| compound | symmetry | system | functional | remark | substitution energy E_sub [eV] |
|---|---|---|---|---|---|
| Ru2Si | Pnma | Ag substituting for Si, 1 in 8 | DFT (LDA) | doubtful: it includes the strain energy of another functional's geometry | 4.19 |